Task: estimate the transition-state theory on ωB97M-V//r2SCAN+rVV10 result for the reaction C2H3O2* + HCl → AcOH + Cl* at a full inhibitor layer of acetic acid (bound by AcOH + OH* → C2H3O2* + H2O; 0.7 per nm²) on methylated a-SiO₂ slab modeling SiOCH, bearing 2.8 Si-CH₃ groups and 1.4 OH groups per nm² (1.45 nm² periodic slab, gas held at 10 Pa) (remark: r2SCAN+rVV10 missed its lab check on layers' densities and losses; a higher saddle may lie on the way; one patch of a glass that a learned potential made; the saddle covers only part of the step; the slab may have a lower form).
Answer: common logarithm of the net per-site reaction rate in s⁻¹ at 150 °C, competition from other reactions ignored -5.6, common logarithm of the net per-site reaction rate in s⁻¹ at 250 °C, competition from other reactions ignored -4.5, common logarithm of the net per-site reaction rate in s⁻¹ at 350 °C, competition from other reactions ignored -3.7 and common logarithm of the net per-site reaction rate in s⁻¹ at 450 °C, competition from other reactions ignored -3.1

Task: estimate the r2SCAN+rVV10 result for bis(cyclopentadienyl)dimethylhafnium adsorbed on a full inhibitor layer of butanal (bound by butanal → C4H7O* + ½ H2; 3.8 per nm²), less one molecule per cell, on bare Ru(0001) (1.57 nm² cell) (remark: not checked against measurements; the inhibitors move aside, over an unknown barrier).
Answer: ΔE_ads for the molecularly adsorbed state (negative = stable) -1.02 eV

Q: What does transition-state theory on optB88-vdW//r2SCAN+rVV10 give for the reaction MoCl5 → MoCl4* + Cl* at a full inhibitor layer of octylphosphonic acid (bound by OctPO3H2 → OctPO3H2*; 4.5 per nm²), less one molecule per cell, on amorphous Al₂O₃ with 7.2 OH/nm² (1.11 nm² periodic slab, gas held at 10 Pa) (remark: not checked against measurements; an unconfirmed saddle; one patch of a glass that a learned potential made; the reference layer relaxed to a lower form; the slab has a lower form; with estimated vibrations)?
A: The log10[k(400 °C)/s⁻¹] for the adsorbed precursor state reacting is -4.4.

Q: What does transition-state theory on r2SCAN+rVV10 (no better than guessing on published processes) give for the initial uptake of tris(cyclopentadienyl)lanthanum with no inhibitor on bare TiN(100) vs. amorphous HfO₂ (6.7 OH nm⁻²) (10 Pa precursor partial pressure) (remark: this method missed its lab check on sticking probabilities; first steps on ideal surfaces, not a film's selectivity; one patch of a glass that a learned potential made; the limits are for a further step that takes 1 s or no time; this approach missed its lab check on selectivity; uptake on TiN(100) may be too high)?
A: The lower limit of log10(uptake rate on TiN(100) / uptake rate on HfO₂) at 150 °C is -2.3, the lower limit of log10(uptake rate on TiN(100) / uptake rate on HfO₂) at 250 °C is -2.8, the lower limit of log10(uptake rate on TiN(100) / uptake rate on HfO₂) at 350 °C is -3.1, the upper bound on log10(r_TiN(100)/r_HfO₂) at 150 °C is 0.0, the upper bound on log10(r_TiN(100)/r_HfO₂) at 250 °C is 0.0 and the upper bound on log10(r_TiN(100)/r_HfO₂) at 350 °C is 0.0.

Task: estimate the HSE06-D3(BJ)//r2SCAN+rVV10 result for the reaction [C6H6N]* + HfCl4 → Cl* + [C6H6N]HfCl3 at a full inhibitor layer of aniline (bound by aniline + OH* → C6H6N* + H2O; 3.3 per nm²) on hydroxylated hexagonal La2O3(0001), with 10.0 OH per nm² (1.20 nm² cell) (remark: not checked against measurements; from a constrained structure, not a true saddle; the constraint may raise the top; the products lie above the transition state; the slab has a lower form; the surface has many forms, and lower ones may exist).
Answer: apparent activation energy relative to the separated reactants -0.61 eV

Task: estimate the rev-vdW-DF2//r2SCAN+rVV10 result for the reaction Ru(tmm)(CO)3 → Ru(tmm)(CO)2* + CO* (Ru(tmm)(CO)3 = tricarbonyl(trimethylenemethane)ruthenium) at a full inhibitor layer of aniline (bound by aniline → C6H6N* + ½ H2; 3.9 per nm²) on clean (100) facet of Cu (lateral cell area: 1.01 nm²) (remark: not checked against measurements; a surface atom is drawn up, over an unknown barrier).
Answer: adsorbed-product state energy with respect to the isolated reactants 1.91 eV

Task: estimate the rev-vdW-DF2//r2SCAN+rVV10 result for the reaction Ta(NMe2)5 → Ta(NMe2)4* + NMe2* (Ta(NMe2)5 = pentakis(dimethylamido)tantalum) at a full inhibitor layer of aniline (bound by aniline → C6H6N* + ½ H2; 2.7 per nm²) on clean (110) facet of W (lateral cell area: 1.48 nm²) (remark: not checked against measurements; a product has no bond to the surface, and might desorb).
Answer: adsorbed-product state energy with respect to the isolated reactants 0.45 eV

Q: What does r2SCAN+rVV10 give for the reaction [C4H9S]* + Y(MeCp)3 → MeCp* + [C4H9S]Y(MeCp)2 (Y(MeCp)3 = tris(methylcyclopentadienyl)yttrium) at a full inhibitor layer of butanethiol (bound by BuSH → C4H9S* + ½ H2; 5.6 per nm²) on bare TiN(100) surface (lateral cell area: 1.78 nm²) (remark: not checked against measurements; an inhibitor lifts off the surface, over an unknown barrier; from a constrained structure, not a true saddle; its electronic state is in doubt; the reference layer relaxed to a lower form)?
A: The ETS − EIS, with the adsorbed state as initial state (IS) is 5.00 eV.

Task: estimate the rev-vdW-DF2//r2SCAN+rVV10 result for the reaction Ru(chd)(CO)2* + H2 → Ru(chd)(CO)(H2)* + CO on amorphous Ta2O5 with 4.7 OH per nm², carrying the product of Ru(chd)(CO)3 → Ru(chd)(CO)2* + CO (1.27 nm² cell) (remark: not checked against measurements; one patch of a glass that a learned potential made; the precursor's own reaction is doubtful; the slab has a lower form).
Answer: adsorbed-product state energy with respect to the isolated reactants 1.18 eV, reaction energy including product desorption, relative to the separated reactants 1.50 eV and energy required to desorb the gaseous product 0.32 eV

Q: What does transition-state theory on HSE06-D3(BJ)//r2SCAN+rVV10 give for tricarbonyl(trimethylenemethane)ruthenium adsorbed on a full inhibitor layer of butanethiol (bound by BuSH + OH* → C4H9S* + H2O; 4.1 per nm²), less one molecule per cell, on amorphous MoO3 with 4.1 OH per nm² (a model of molybdenum's native oxide) (1.46 nm² cell, gas at 10 Pa) (remark: not checked against measurements; one patch of a glass that a learned potential made; with estimated vibrations)?
A: The log10 of the fractional coverage of physisorbed or chemisorbed intact molecules in equilibrium with the gas at 250 °C, not counting reactions is -7.6.

Task: estimate the HSE06-D3(BJ)//r2SCAN+rVV10 result for the reaction Ge-H* + SiCl4 → Ge-Cl* + SiHCl3 on 2×1 reconstruction of the Si₀.₅Ge₀.₅ (100) surface terminated with one hydrogen per dimerized atom (lateral cell area: 1.22 nm²) (remark: not checked against measurements; one random arrangement of the alloy).
Answer: adsorbed-product state energy with respect to the isolated reactants -0.42 eV, reaction energy including product desorption, relative to the separated reactants 0.02 eV and energy required to desorb the gaseous product 0.43 eV

Task: estimate the transition-state theory on ωB97M-V//r2SCAN+rVV10 result for the reaction O-[C5H10F3Si]* + Hf(NMe2)4 → O-Hf(NMe2)3* + [C5H10F3Si]NMe2 (Hf(NMe2)4 = tetrakis(dimethylamido)hafnium) at a full inhibitor layer of (dimethylamino)dimethyl(3,3,3-trifluoropropyl)silane (bound by SiMe2(C2H4CF3)(NMe2) + H* → SiC5H10F3* + C2H7N; 1.7 per nm²), less one molecule per cell, on amorphous HfO₂ with 6.7 OH/nm² (1.19 nm² periodic slab, gas held at 10 Pa) (remark: not checked against measurements; an unconfirmed saddle; one patch of a glass that a learned potential made; the separated products may be too high; with estimated vibrations).
Answer: common logarithm of the net per-site reaction rate in s⁻¹ at 150 °C, competition from other reactions ignored -10.0, common logarithm of the net per-site reaction rate in s⁻¹ at 250 °C, competition from other reactions ignored -9.1 and common logarithm of the net per-site reaction rate in s⁻¹ at 350 °C, competition from other reactions ignored -8.8

Q: What does HSE06-D3(BJ)//r2SCAN+rVV10 give for the reaction Ru(tmm)(CO)3 → Ru(tmm)(CO)2* + CO (Ru(tmm)(CO)3 = tricarbonyl(trimethylenemethane)ruthenium) at a full inhibitor layer of butanethiol (bound by BuSH + NH2* → C4H9S* + NH3; 3.4 per nm²) on Si(100)(2×1) saturated with one NH₂/H pair per dimer (all NH₂ on one side of the row) (lateral cell area: 1.18 nm²) (remark: not checked against measurements; a higher saddle may lie on the way)?
A: The apparent activation energy relative to the separated reactants is 1.94 eV, the ETS − EIS, with the adsorbed state as initial state (IS) is 2.41 eV and the shift of the transition-state energy by the inhibitor, inhibited less uninhibited surface, each at its best site is 0.74 eV.

Q: What does transition-state theory on ωB97M-V//r2SCAN+rVV10 (no better than guessing on published processes) give for the initial uptake of Mo(CO)6 with no inhibitor on Si0.5Ge0.5(100), with OH on each dimer's Si and H on its Ge, on alternate sides of the row versus amorphous SiO2 with 4.1 OH per nm² (10 Pa precursor partial pressure) (remark: r2SCAN+rVV10 missed its lab check on sticking probabilities; first steps on ideal surfaces, not a film's selectivity; one patch of a glass that a learned potential made; the slab has a lower form; this approach missed its lab check on selectivity)?
A: The uptake rate ratio, hydroxylated SiGe versus SiO₂ (log10), at 150 °C is -5.4, the uptake rate ratio, hydroxylated SiGe versus SiO₂ (log10), at 250 °C is -4.3 and the uptake rate ratio, hydroxylated SiGe versus SiO₂ (log10), at 350 °C is -3.6.

Task: estimate the transition-state theory on r2SCAN+rVV10 result for H2 adsorbed on a full inhibitor layer of acetic acid (bound by AcOH + OH* → C2H3O2* + H2O; 3.4 per nm²) on amorphous WO₃ with 4.1 OH/nm² (model of the native oxide on W) (lateral cell area: 1.46 nm²) (remark: this method missed its lab check on layers' densities and losses; one patch of a glass that a learned potential made; the reference surface relaxed to a lower form).
Answer: activation energy of non-dissociative desorption at 250 °C (Arrhenius) 0.02 eV, log10 of the desorption prefactor of the molecularly adsorbed species in s⁻¹ at 250 °C 12.7, log10 of the first-order rate constant for molecular desorption in s⁻¹ at 150 °C 12.5, log10 of the first-order rate constant for molecular desorption in s⁻¹ at 250 °C 12.5, log10 of the first-order rate constant for molecular desorption in s⁻¹ at 350 °C 12.5 and log10 of the first-order rate constant for molecular desorption in s⁻¹ at 450 °C 12.5

Task: estimate the optB88-vdW//r2SCAN+rVV10 result for Mo(C6H6)2 adsorbed on wz-CoO(0001) with 5.7 bridging OH nm⁻², as a model of the native oxide on cobalt (lateral cell area: 1.40 nm²) (remark: not checked against measurements; a structure isn't fully relaxed; this method nearly closes the oxide's gap).
Answer: ΔE_ads for the molecularly adsorbed state (negative = stable) -0.87 eV